First-principles data

Calculations on the P63mc phase of ZnO incorporating 2.6×10²¹ Ge atoms per cm³ in place of 6.25% of its Zn atoms (periodic charge-neutral dopants, lattice of the undoped crystal from r2SCAN, site point group m, no spin-orbit coupling) with HSE06 on r2SCAN geometries (remark: not checked against measurements; one dopant per cell can't show mixed charge states) yield a number of free carriers per dopant in the host's bands of 0.00.
Calculations on the P63mc phase of GaN incorporating 2.7×10²¹ Cl atoms per cm³ in place of 6.25% of its N atoms (periodic neutral impurities, r2SCAN lattice of the undoped host, spin-orbit coupling neglected) with TASK on r2SCAN geometries (remark: not checked against measurements; the structure may be peculiar to so small a cell; one dopant per cell can't show mixed charge states) yield a number of free carriers per dopant in the host's bands of 0.00.
With LAK on r2SCAN geometries, we obtain for a 3C-SiC crystal (F-43m) with 1.5×10²¹ beryllium atoms per cubic centimeter incorporated on 3.12% of its carbon sites (periodic dopant array, charge state q = 0, cell fixed to the undoped r2SCAN lattice, local symmetry -42m, no SOC) (remark: not checked against measurements; another form is close in energy, and other methods may prefer it; one dopant per cell can't show mixed charge states) a number of free carriers per dopant in the host's bands of 0.00.
With TASK on r2SCAN geometries, we obtain for the P63mc phase of GaN incorporating 2.7×10²¹ B atoms per cm³ in place of 6.25% of its Ga atoms (periodic neutral impurities, r2SCAN lattice of the undoped host, spin-orbit coupling neglected) (remark: not checked against measurements) a number of free carriers per dopant in the host's bands of 0.00.